Computed values

[GGA-PBEsol] CoAuAgSn2 (space group P3m1), spins alternating (0001) planes: computed band gap = 0.00 eV
[vdW-DF2] trigonal MgBe7S5Se3 (space group P3m1): onset of strong absorption (10 per μm) = 4.868 eV, reflectance at 589 nm = 17.75 %, refractive index at 589 nm = 2.456, extinction coefficient at 589 nm = 0.000, refractive index at 193 nm = 3.721, extinction coefficient at 193 nm = 2.143
[rVV10] XeBr2 (space group I4/mmm): lowest optical phonon at the zone centre (negative if imaginary) = 58.45 cm⁻¹
[r²SCAN] Ti5Si (space group R32): lattice constant a = 5.036 Å, lattice constant c = 13.27 Å, density = 4.572 g/cm³, mean distance to the nearest neighbour = 2.730 Å, shortest distance from Si to its first shell of neighbours = 2.698 Å, longest distance from Si to its first shell of neighbours = 2.915 Å
[GGA-PBEsol] tetragonal Al4GaP5 (space group I-4): volume = 20.4 Å³ per atom
[LDA] Zr3Ru (space group Pm-3n): density of states within about 0.2 eV of the Fermi level = 1.438 states/eV per atom
[r2SCAN+D4] rhombohedral Mg4ZnS5 (space group R-3m): hole mass (harmonic mean over directions) = 0.997 m_e
[LDA] rhombohedral HgCd4Te5 (space group R3m) (remark: doubtful: the gap is so narrow that the bands may be inverted): hole mass (harmonic mean over directions) = 0.070 m_e
[HSE06] hexagonal Ba2AuNiSb2 (space group P-6m2): computed band gap = 0.00 eV
[PBEsol+DMFT] monoclinic Ca2Co2N3 (space group C2/m): largest lasting moment of a d shell in the paramagnet = 0.473 μB, largest instantaneous moment of a d shell = 1.663 μB, mass enhancement of the quasiparticles = 1.585
[HISS] triclinic C16H11ClO (space group P1): computed smallest direct gap = 3.364 eV, hole mass (harmonic mean over directions) = 2.553 m_e
[r²SCAN] tetragonal BaSrMnZn2As2O2 (space group I4mm), under biaxial strain of -0.5% in the (001) plane: volume = 18.5 Å³ per atom